Computed values

bare TiN(100), reaction [C6H6N]* + Zr(NMe2)4 → NMe2* + [C6H6N]Zr(NMe2)3 (Zr(NMe2)4 = tetrakis(dimethylamido)zirconium) at a full inhibitor layer of aniline (bound by aniline → C6H6N* + ½ H2; 4.5 per nm²), 1.78 nm² cell | rev-vdW-DF2//r²SCAN+rVV10 (remark: not checked against measurements; from a constrained structure, not a true saddle; its electronic state is in doubt) | transition-state energy relative to the adsorbed state 4.43 eV
amorphous In-Ga-Zn oxide (In:Ga:Zn = 3:1:1), In atom (bonded to 5 O at 2.07 to 2.27 Å), defect-free, quenched sample 2 | HSE06 on r²SCAN geometries (remark: such values missed their lab check, which had only other elements; a learned potential made the glass) | QCC C_Q for In-115 315 MHz
amorphous In-Zn-O with In:Zn = 1:1, Zn atom (bonded to 4 O; 3.83 Å from the defect) at an O vacancy (charge 0; the missing O was bonded to 3 In and 1 Zn; nearest metals Zn at 1.9 Å, In at 2.1 Å, In at 2.2 Å, In at 2.7 Å and Zn at 3.3 Å) | HSE06 on r²SCAN geometries (remark: such values missed their lab check; a learned potential made the glass; the structure isn't a minimum in HSE06; it may ionize in a larger cell) | zinc-67 quadrupolar coupling C_Q 29.3 MHz
amorphous In-Ga-O with In:Ga = 1:5, In atom (neighbours O at 2.09, 2.12, 2.17 and 2.44 Å; nearest metal Ga at 2.96 Å; 4.09 Å from the defect) with the most spin in its sphere at an O vacancy holding one H (charge 0; as H on metal; the missing O was bonded to 3 Ga; nearest metals Ga at 1.8 Å, Ga at 1.9 Å, Ga at 2.2 Å, Ga at 3.3 Å and In at 3.9 Å) | DFT-r2SCAN (remark: a learned potential made the glass; the structure isn't a minimum in HSE06; this form is never the stable one in HSE06) | s contribution to the local spin moment in the PAW sphere 0.169 electrons | p-orbital spin population in the atom's PAW sphere 0.083 electrons | d-orbital spin population in the atom's PAW sphere 0.007 electrons
a-In–Ga–Zn–O with cation ratio In:Ga:Zn = 1:3:6, O atom (bonded to 1 In and 3 Zn; to 3 Zn without the defect; 3.48 Å from the defect) at interstitial H (charge -1; as a hydroxyl; nearest metals Zn at 2.5 Å, Zn at 2.6 Å, Zn at 2.7 Å, Ga at 2.8 Å and Ga at 2.8 Å) | DFT-r2SCAN (remark: such values missed their lab check; a learned potential made the glass; metals trap two of the electrons, and in HSE06 such forms are almost never as stable as charge +1) | ¹⁷O C_Q 3.26 MHz | EFG asymmetry parameter η 0.83
ScSi (space group No. 63), off-center Cl on the Si site | PBEsol + defect scattering theory (remark: not checked against measurements) | direction-averaged residual resistivity per atomic percent in the dilute limit 33.9 μΩ cm per at.%
isolated slab with 6 metal-atom layers built from bulk P21/c HfO2 in the (100) orientation, with 1 HCl taken up on each face per 27 Å² cell | r²SCAN+rVV10 (remark: not checked against measurements) | expansion (+) or contraction (−) of the 1–2 cation layer spacing relative to bulk (numbering starts at the outermost layer, both faces averaged) -0.1 % | expansion (+) or contraction (−) of the 2–3 cation layer spacing relative to bulk (numbering starts at the outermost layer, both faces averaged) -0.1 % | expansion (+) or contraction (−) of the 3–4 cation layer spacing relative to bulk (numbering starts at the outermost layer, both faces averaged) -0.4 %
rutile TiO2 with 7 Sn for Ti in 8 formula units, one quasi-random cell, stress-free | r²SCAN+rVV10 (remark: not checked against measurements) | reaction energy for formation from 0.125 TiO2 (rutile) + 0.875 SnO2 (rutile) 39.0 meV per formula unit
corundum (Al2O3), point defect Mg(Al) | DFT-HSE06 (remark: a lower state may be missing; the carriers may be the host's own; a charge may not be stable; a further charge may be stable; not checked against measurements) | upper limit of the stable charge-state range 1 e
gas-phase dissociative ionization e⁻ + Ru(dmae)2 → Ru(dmae) + dmae⁺ (rearranged) + 2 e⁻, dmae: 2-dimethylaminoethoxo | ωB97M-V//ωB97X-D3(BJ) (remark: not checked against measurements; a ground state's spin is unsure) | thermodynamic threshold (T = 0 K) 9.98 eV
an isolated pair of neutral He and Sn atoms, lowest electronic state found, relative to the separate atoms | scalar-relativistic PBE0 (remark: not checked against measurements) | potential energy of interaction with the atoms 1.4 Å apart 4.162 eV | potential energy of interaction with the atoms 1.5 Å apart 2.792 eV | potential energy of interaction with the atoms 1.6 Å apart 1.890 eV | potential energy of interaction with the atoms 1.8 Å apart 0.880 eV | potential energy of interaction with the atoms 2 Å apart 0.409 eV | potential energy of interaction with the atoms 2.2 Å apart 0.182 eV
an antiparallel bilayer of HfSe2 midway between AbC AcB and AbC BaC stacking, at +4% biaxial strain, sites lettered from the bottom, anions in capitals | rev-vdW-DF2 (remark: not checked against measurements; sensitive to the choice of valence shells) | total energy minus that of the AbC AcB-stacked structure 14.09 meV per unit cell | d_int (distance between the layers' facing atomic planes) 3.213 angstrom
a-In–Ga–Zn–O with cation ratio In:Ga:Zn = 1:3:2, Zn atom (bonded to 5 O; 3.95 Å from the defect) at an O vacancy (charge 0; the missing O was bonded to 2 In, 1 Ga and 1 Zn; nearest metals In at 1.4 Å, Ga at 1.6 Å, In at 2.5 Å, Zn at 2.6 Å and Ga at 3.7 Å) | DFT-r2SCAN (remark: not checked against measurements; a learned potential made the glass; with the core hole its sign may differ) | initial-state Zn 1s core-level shift (CLS) from the mean Zn binding energy in the defect-free film -0.64 eV | initial-state zinc 1s core-electron binding energy minus that of the same atom without the defect 0.05 eV
low-density amorphous InGaZnO4 (4.75 g/cm³), In atom (bonded to 6 O; to 5 O without the defect; 3.03 Å from the defect) at interstitial H (charge +1; as a hydroxyl; nearest metals Ga at 2.5 Å, In at 2.8 Å, In at 2.9 Å, In at 3.0 Å and In at 3.0 Å) | HSE06 on r²SCAN geometries (remark: such values missed their lab check, which had only other elements; a learned potential made the glass; includes a lasting rearrangement of the glass) | QCC C_Q for In-115 293 MHz
Ag at the Cu/β-Si3N4 coincidence phase boundary, (111) plane of Cu against (0001) plane of β-Si3N4, one solute atom per 0.50 nm², matched at 9:1 surface cells, rotated by 0°, Si3N4 strained by -0.3% and -0.3% | DFT-PBEsol (remark: not checked against measurements; an idealized interface, with no sites tried inside the Si3N4) | E_seg,min (from a bulk Cu substitutional site, negative if bound) -0.26 eV
single SnTe sheet adopting the SnS crystal structure, at -4% biaxial strain, relaxed from a polar start | DFT-PBEsol (remark: not checked against measurements; it has no polar well) | valence band edge Ev relative to the vacuum above the top surface -3.443 eV | CBM energy referenced to the top-surface vacuum level -3.143 eV
amorphous In-Zn oxide (In:Zn = 2:1), O atom (bonded to 4 In at 2.12 to 2.27 Å), defect-free, quenched sample 1 | LAK on r²SCAN geometries (remark: such values missed their lab check; a learned potential made the glass) | ¹⁷O C_Q 1.75 MHz
Ti-for-Ni substitution at the (110) twin boundary of MnP-structure NiSi, 1.47 solute atoms per nm² | LAK + Landauer transport (remark: the same calculation in r2SCAN missed its lab check on pure metals' clean boundaries; may not be converged) | additional specific resistance due to the solute 0.5 fΩ m² | resistance-area product 1.68 fΩ m² | mean electron reflectance 50.2 % | area-normalised Landauer conductance, G/A 0.2983 ×10¹⁵ S/m²
the gas-phase dissociative ionization e⁻ + Sn(vinyl)4 → Sn(vinyl)3 + C2H3⁺ + 2 e⁻ | ωB97M-V//ωB97X-D3(BJ) (remark: not checked against measurements) | thermodynamic threshold (T = 0 K) 11.72 eV
gas-phase reaction Si(CH3)3(OCH(CH2N(CH3)2)(CH3)) → CH3CHCHN(CH3)CH3 + Si(CH3)3(OH) | ωB97M(2)//PBE0-D3(BJ) (remark: the same calculation in ωB97M-V missed its lab check on main-group barriers) | ΔH‡(298 K), single step 261.9 kJ mol⁻¹
InP (space group No. 216), In-site Be in the core of the 30° In-core Shockley partial, Burgers vector 1/6⟨112⟩, line along ⟨110⟩, glide plane (111), core structure: glide set, with its core atoms paired along the line, one defect per 16.7 Å of line | HSE06 on r²SCAN geometries (remark: the same calculation in r2SCAN missed its lab check in Si; includes the potential of a charged line, which depends on the cell) | defect–dislocation binding energy at EF = EV + 0.83 eV, positive for attraction 0.96 eV | defect–dislocation binding energy at EF = EV + 1.33 eV, positive for attraction 0.01 eV
cubic SrTiO3, point defect Ru(i) | DFT-HSE06 (remark: a lower state may be missing; less sure for a partly filled d or f shell; the host's gap is unsure; this method missed its lab check) | trap level Et − Ev (+4/+3) 0.88 eV | trap depth Ec − Et (+4/+3) 2.45 eV | trap level Et − Ev (+3/+1) 2.05 eV | trap depth Ec − Et (+3/+1) 1.28 eV | trap level Et − Ev (+1/0) 2.65 eV | donor ionization energy (+1/0) 0.68 eV
Sc in place of Al paired with Sc in place of Al at the 180° domain wall on (10-10) in wurtzite AlN, the zigzag inversion boundary IDB*, charge 0, defect at (0.333, 0.667, 0) and (-0.333, 0.333, -0.5) of the non-polar parent's cell, one defect per 93 Å² of wall, wall moving held flat | r²SCAN on r²SCAN+rVV10 geometries (remark: not checked against measurements) | overall activation energy for the domain wall to cross the defect, easier direction 3.254 eV | Ea for domain-wall motion past the defect (overall, hard direction) 3.292 eV | total barrier to moving the same area of domain wall with no defect present 3.110 eV
Si(100)-(2×1), with one OH and one H on each dimer, and every OH on the same side of the row, inhibitor layer of aniline (bound by aniline → C6H6N* + H*, opening a bond of the surface), 1.18 nm² cell | optB88-vdW//r²SCAN+rVV10 (remark: r2SCAN+rVV10 missed its lab check on layers' densities and losses; this layer may not form) | ΔE_rxn per added molecule, 0 → 0.8 nm⁻² -0.94 eV | ΔE_rxn per added molecule, 0.8 → 1.7 nm⁻² -1.15 eV | ΔE_rxn per added molecule, 1.7 → 2.5 nm⁻² -0.77 eV | ΔE_rxn per added molecule, 2.5 → 3.4 nm⁻² 0.20 eV
gaseous IrH(PF3), name: hydrido(trifluorophosphine)iridium | B2GP-PLYP-D3(BJ)//ωB97X-D3(BJ) (remark: not checked against measurements) | vertical ionisation energy (VIE) 8.36 eV | adiabatic IE 8.10 eV | vertical electron affinity (VEA) 1.09 eV | E(neutral) − E(anion) at the anion's equilibrium geometry 3.23 eV
rupture of the Si–N linkage upon H2PO4⁻ attack on Si(NHSiH3)2(OH)–NHSiH3 (a molecular model of silicon nitride) in aqueous media, 3 further explicit waters, etchant at 1 mol/L, associative path | B3LYP-D4/C-PCM (remark: this method missed its lab check; ωB97M-V's Si-N barriers are far below those from measured etch rates) | free energy rise between the two structures that determine the ωB97M-V barrier (25 °C) 65.5 kJ mol⁻¹
wurtzite ZnO (space group P63mc), N on O's site next to N on O's site, charge -1, spin 1/2, about Cs symmetry, nucleus: Zn with 2 N at 1.95 to 1.96 Å and 2 O at 2.01 Å, 1.95 Å from the atom with the most spin | DFT-HSE06 (remark: the isotropic part lacks core polarization) | principal component of A(⁶⁷Zn) with the smallest absolute value -81.2 MHz | intermediate-magnitude principal value of the ⁶⁷Zn hyperfine tensor -104 MHz | ⁶⁷Zn principal hyperfine coupling constant (largest in magnitude) -122 MHz
bare (111)-oriented iridium surface, surface Ir atom (bonded to H and 9 Ir, and to Si of the adsorbate; 0.2 Å above the adsorbate-free surface's top heavy atom; one of 4 alike) beside reacted Si2H6 (split into H2Si2 (on Ir) and 4 × H (on Ir)), coverage 0.98 per nm² | r²SCAN ΔSCF on r²SCAN+rVV10 geometries (remark: its lab check passed, but had no case like this; other products may be lower) | Ir 4f7/2 binding energy (referenced to the Fermi level, calibrated to one measured line) 60.76 eV | ΔBE(Ir 4f7/2) vs. the substrate peak -0.05 eV | initial-state Ir 4f7/2 chemical shift referenced to the substrate signal -0.33 eV | core-hole screening contribution to the Ir 4f7/2 BE shift relative to the substrate signal 0.28 eV
gas-phase electron-impact dissociative ionization VBr + e⁻ → Br⁺ + V + 2e⁻ | PBE0-D3(BJ)//ωB97X-D3(BJ) (remark: not checked against measurements; includes a large, rough spin-orbit shift; a ground state's spin is unsure) | thermodynamic threshold (T = 0 K) 15.84 eV
B-doped wurtzite Al0.67Sc0.33N with B on 16.7% of cation sites, (0001) film at +2% biaxial strain, one quasi-random Al24Sc16B8N48 cell | r²SCAN+rVV10 | unit-cell volume per cation site 22.16 Å^3 | c/a axial ratio 1.447 | mean internal coordinate u 0.4151 | mean biaxial stress (tension positive) 3.4 GPa
one Ne atom on free-standing monolayer h-BN with a four-atom hole (one N and its three neighbours) whose 6 rim atoms are replaced by O | RPBE-D3(0) on r²SCAN+rVV10 geometries (remark: r2SCAN+rVV10 missed its lab check on the few such cases measured; partly strain, at r2SCAN+rVV10's lattice constant) | energy at the top of the permeation barrier, measured from the gas-phase level 0.406 eV | translocation barrier measured from the physisorption minimum 0.438 eV
near-interface oxygen vacancy in a-SiO2/a-InGaZnO4, 2.2 Å into the amorphous InGaZnO4 from interface 2 | HISS (remark: one site in one model; a metastable level in HSE06; the glass itself may hold the carrier; the same calculation in HSE06 missed its lab check) | Fermi level above the amorphous InGaZnO4 VBM at which charge states +1 and 0 have equal formation energy 2.72 eV